| compound | case | theory | remark | result |
|---|---|---|---|---|
| SiH3(NMe2) adsorbed on a free monolayer of MoSe2 | coverage 0.66 per nm², intact | HSE06-D3//r2SCAN+rVV10 | not checked against measurements | adsorption energy (negative if bound) -0.65 eV |
| AlI3 adsorbed on Al-terminated θ-CuAl2(001) precovered with 2.2 hexafluoroacetylacetonate groups per square nanometre | 1.83 nm² cell, hfac: hexafluoroacetylacetonate | RPBE//rev-vdW-DF2 | the same calculation in rev-vdW-DF2 missed its lab check on clean surfaces; the surface itself rearranges; the layer rearranges into a higher form than its reference, and a lower one may exist; an adsorbed state may be short-lived; the layer has a lower arrangement that the search missed; the search may have missed a lower arrangement of the layer | adsorption energy (negative if bound) 0.89 eV |
| CH3OH* on F-precovered Rh(111), 11.9 F nm⁻² | 1.01 nm² cell | optB88-vdW//rev-vdW-DF2 | the same calculation in rev-vdW-DF2 missed its lab check on clean surfaces | adsorption energy (negative if bound) -1.50 eV; change in adsorption energy from the clean surface (positive if weaker) -0.81 eV |
| SiCl4 adsorbed on the O-precovered (12.1 nm⁻²), Si-terminated (112) surface of tetragonal WSi2 | 1.24 nm² cell | r2SCAN+rVV10//rev-vdW-DF2 | the same calculation in rev-vdW-DF2 missed its lab check on clean surfaces; the surface itself rearranges; may include a further rebuilding of the surface | adsorption energy (negative if bound) -0.53 eV; change in adsorption energy from the clean surface (positive if weaker) -0.11 eV |
| CH4 on the fluorinated (111) surface of bixbyite In2O3 carrying 10.1 F atoms per nm² | coverage 0.56 per nm², intact | HSE06-D3//r2SCAN+rVV10 | not checked against measurements; one of several forms of this termination | adsorption energy (negative if bound) -0.27 eV |
| dicobalt hexacarbonyl tert-butylacetylene adsorbed on bare rutile TiO2(110) | coverage 0.65 per nm², intact | r2SCAN+rVV10 | not checked against measurements; depends on the slab's thickness | adsorption energy (negative if bound) -1.30 eV |
| SiH3(NMe2) adsorbed on AlN(10-10), with one NH2 on each top Al and one H on each top N | coverage 1.08 per nm², intact | RPBE-D3//r2SCAN+rVV10 | not checked against measurements | adsorption energy (negative if bound) -0.42 eV |
| Si2H6 adsorbed on Mo(321) precovered with 10.8 F per nm² | 1.11 nm² cell | RPBE//rev-vdW-DF2 | the same calculation in rev-vdW-DF2 missed its lab check on clean surfaces; an adsorbate has partly split; an adsorbed state may be short-lived; it may split as it lands | adsorption energy (negative if bound) 0.33 eV; change in adsorption energy from the clean surface (positive if weaker) 2.20 eV |